First-principles data

clean W(110) surface after uptake of 1.2 Br atoms/nm², 0.85 nm^2 surface supercell | r²SCAN+rVV10 | number of broken back bonds in the cell 0
migration of the F atom from a deeper site toward the Sc-terminated (010) surface of ScSi, axes c < a < b, weakest-bound atom of a 10.3 F atoms/nm² adlayer (6 per cell), others kept on the surface, from its most stable site 2.15–4.3 Å deep to its most stable site within 2.15 Å below the surface | BEEF-vdW on rescaled rev-vdW-DF2 geometries (remark: not checked against measurements; a whole plane shifted sideways, so it may depend on the slab's size; the saddle leads to a state with a displaced host atom; the saddle leads to a state with another adatom moved) | overall barrier (without zero-point energy) 1.06 eV
alpha-Al₂O₃, Hf–Hf defect pair (HfAl–HfAl), charge +1, spin 1/2, about D3 symmetry, nucleus: Al with 6 O at 1.83 to 2.00 Å, 3.51 Å from the atom with the most spin, mean of 6 alike | DD-PBE0 on HSE06 geometries (remark: the isotropic part lacks core polarization) | isotropic ²⁷Al hyperfine coupling a 2.06 MHz | axial ²⁷Al hyperfine coupling b (A∥ = a + 2b) 0.36 MHz
gas-phase reaction of WOF₄ with (CH₃)₃CNH₂ giving WO((CH₃)₃CNH)F₃ and HF | ωB97X-D3(BJ) | reaction entropy at 298 K and 1 bar -26.6 J/(mol K) | zero-point contribution to the reaction enthalpy -8.4 kJ/mol
cubic C [No. 227], substitutional Co (CoC), defect conc. 1E20/cm3, q = -2, 3 unpaired e⁻, excl. free-carrier scattering | r²SCAN + T-matrix and Boltzmann transport (remark: this method missed its lab check on dopants that give free carriers; leaves out scattering by the defect's spin or reorientation) | mean phonon-defect scattering rate (4 THz) 1.3 ns⁻¹ | mean phonon-defect scattering rate (6 THz) 16 ns⁻¹ | mean phonon-defect scattering rate (8 THz) 570 ns⁻¹ | mean phonon-defect scattering rate (12 THz) 79 ns⁻¹ | mean phonon-defect scattering rate (16 THz) 130 ns⁻¹ | mean phonon-defect scattering rate (24 THz) 110 ns⁻¹
OH adsorbed on a free monolayer of MoSe2, coverage 0.66 per nm², intact | ωB97M-V//r²SCAN+rVV10 (remark: not checked against measurements; the program warned about an electronic state; at best metastable, as a reacted form is lower in r2SCAN+rVV10) | adsorption energy (negative if bound) -0.35 eV
the product complex of the gas-phase ligand exchange HfF4 + SiCl(CH3)3 → HfClF3 + SiF(CH3)3, singlet | ωB97X-D3(BJ) | Si-F distance (bond that the reaction forms) 1.68 Å | Si-F Mayer bond order (bond that the reaction forms) 0.77
wurtzite GaN [P63mc], Fe on Ga's site next to interstitial Be, charge +2, spin 5/2, about Cs symmetry, nucleus: Ga with 4 N at 1.94 to 1.96 Å, 3.19 Å from the atom with the most spin, mean of 2 alike | DFT-HSE06 (remark: the isotropic part lacks core polarization) | principal ⁶⁹Ga hyperfine value (smallest in size) 4.92 MHz | principal ⁶⁹Ga hyperfine value (middle in size) 5.62 MHz | principal ⁶⁹Ga hyperfine value (largest in size) 8.61 MHz
hexagonal GeO₂, F–F defect pair (FO–FO), global-minimum configuration found for each charge state | DFT-HSE06 (remark: not checked against measurements) | lowest principal value of the elastic dipole (positive if it expands the crystal) (charge 0) -3.9 eV | middle principal value of the elastic dipole (positive if it expands the crystal) (charge 0) 2.8 eV | highest principal value of the elastic dipole (positive if it expands the crystal) (charge 0) 4.2 eV
Cl on O's site in amorphous In-Zn oxide (In:Zn = 1:2), at an O site originally bonded to Zn at 1.88 Å, In at 2.03 Å, In at 2.05 Å | HISS (remark: a learned potential made the glass; not checked against measurements; one site in one model; includes a lasting rearrangement of the glass) | Fermi level, counted upwards from the conduction band minimum, at which the ion takes two electrons and parts into a neutral O vacancy and a distant ion (charge +1) 0.15 eV
hydroxylated monoclinic ZrO₂ (1̄11) facet with 4.5 μ-OH groups per nm², N atom (in C6H17HfN2O; bonded to 2 C and Hf) of the adsorbed product of the step O-Hf(NEtMe)3* + H2O → O-Hf(NEtMe)2(OH)* + HNEtMe (earlier: Hf(NEtMe)4 binds at O-H and loses NEtMe as HNEtMe), adsorbate coverage of 0.75 per nm² | r²SCAN on r²SCAN+rVV10 geometries (remark: the product may have lower forms) | Bader charge of N (ground state) -1.33 e | Bader charge of N (with the core hole, counting its charge) -1.21 e | adsorbate's gain of Bader electrons with the core hole (which overstates the charge transfer) 0.20
orthorhombic (Pca2_1) Hf₀.₅Zr₀.₅O₂(001) ferroelectric capacitor with O-terminated RuO₂(100) electrodes at zero bias, 8 cation planes thick, ordered alloy, rutile RuO2 strained to fit the film, abrupt single-domain model, polarization counted from cubic fluorite, with 1 O removed for each outermost cation at its top interface, polarized away from the top interface, planes counted from the interface that the polarization points away from | r²SCAN+rVV10 (remark: not checked against measurements; an electrode reconstructed) | density of states at the Fermi level in cation plane 7 0.0022 per eV per cation | density of states at the Fermi level in cation plane 8 0.043 per eV per cation
amorphous Ga-Zn oxide (Ga:Zn = 1:5), O atom (bonded to 4 Zn; 3.08 Å from the defect) at an O vacancy holding two H (charge 0; as two H on metals; the missing O was bonded to 4 Zn; nearest metals Zn at 1.6 Å, Zn at 2.1 Å, Zn at 2.1 Å, Zn at 2.7 Å and Zn at 3.5 Å) | DFT-r2SCAN (remark: not checked against measurements; a learned potential made the glass; includes a lasting rearrangement of the glass; with the core hole its sign may differ) | initial-state O 1s binding-energy shift (relative to its element's mean in the defect-free film) 0.44 eV | initial-state O 1s binding-energy shift (relative to the same atom without the defect) 0.06 eV
MgO [Fm-3m], N on O's site, net spin 1 μB at charge +2 and 2 μB at charge +1 | DFT-r2SCAN (remark: one charge is never the lowest (negative U); one charge would lose its carrier to a band) | mass-weighted displacement ΔQ between the charge states (+2/+1) 4.75 amu^½ Å | largest displacement of an atom between the charge states (+2/+1) 0.76 Å
amorphous In-Ga-Zn oxide (In:Ga:Zn = 10:1:1), In atom (bonded to 6 O; 3.86 Å from the defect) at an O vacancy (charge +2; the missing O was bonded to 4 In; nearest metals In at 2.1 Å, In at 2.2 Å, In at 2.5 Å, In at 2.7 Å and In at 3.0 Å) | HSE06 on r²SCAN geometries (remark: such values missed their lab check, which had only other elements; a learned potential made the glass; includes a lasting rearrangement of the glass) | quadrupole coupling C_Q of ¹¹⁵In -186 MHz
wurtzite ZnO, H–vacancy defect pair (Hᵢ–V_{Zn}), spin state with total moment 2 μB for defect charge +1 and 1 μB for defect charge 0 | HISS + one-dimensional multiphonon theory with HSE06 coupling (remark: from an extrapolated curve; other routes probably dominate; such values missed their lab check badly, and real capture can be far faster) | direct multiphonon capture cross-section at 300 K (electron capture at charge +1) 1.7e-21 cm²